Computed values

Within DFT (LDA), SnGeGaSb3Te8 (Pm) (-1.2% uniaxial strain along [010]) (remark: doubtful) is found to have an energy relative to the unstrained cell of 0.715 meV/atom. rock-salt TiN (Fm3̄m, #225) (biaxially strained by +2% in the (001) plane) was studied in PET-MAD-S 1.6 (machine-learned potential), where its energy relative to the unstrained cell equals 13.48 meV/atom and its mean in-plane stress, positive in tension equals 10.77 GPa.